Computed values

The reaction C3H9Si* + NH3 → C3H11NSi + H* at a full inhibitor layer of (dimethylamino)trimethylsilane (bound by SiMe3(NMe2) + H* → SiC3H9* + C2H7N; 0.7 per nm²) on methylated amorphous SiO2 (a model of SiOCH), with 2.8 Si-CH3 and 1.4 OH per nm² (1.45 nm² cell, gas at 10 Pa) was studied in transition-state theory on rev-vdW-DF2//r2SCAN+rVV10 (remark: r2SCAN+rVV10 missed its lab check on layers' densities and losses; one patch of a glass that a learned potential made; the slab may have a lower form), where its log₁₀ of the net reaction rate per surface site (s⁻¹) at 150 °C, side reactions ignored equals -12.5, its log₁₀ of the net reaction rate per surface site (s⁻¹) at 250 °C, side reactions ignored equals -10.1, its log₁₀ of the net reaction rate per surface site (s⁻¹) at 350 °C, side reactions ignored equals -8.4 and its log₁₀ of the net reaction rate per surface site (s⁻¹) at 450 °C, side reactions ignored equals -7.2. Within transition-state theory on HSE06-D3(BJ)//r2SCAN+rVV10, the reaction [C2H3O2]* + Ru(C6H6)(chd) → [C2H3O2]Ru(C6H6)* + chd (Ru(C6H6)(chd) = (benzene)(1,3-cyclohexadiene)ruthenium) at a full inhibitor layer of acetic acid (bound by AcOH + NH2* → C2H3O2* + NH3; 4.3 per nm²), less one molecule per cell, on amorphous Si3N4 with 4.3 NH2 and 4.3 NH per nm² (1.16 nm² cell, gas at 10 Pa) (remark: not checked against measurements; from a constrained structure, not a true saddle; its edge-sharing tetrahedra may be unusually reactive; one patch of a glass that a learned potential made; the slab has a lower form; the true top may be higher; with estimated vibrations) is found to have a log₁₀ of the net reaction rate per surface site (s⁻¹) at 150 °C, side reactions ignored of -27.9, a log₁₀ of the net reaction rate per surface site (s⁻¹) at 250 °C, side reactions ignored of -22.7 and a log₁₀ of the net reaction rate per surface site (s⁻¹) at 350 °C, side reactions ignored of -19.1.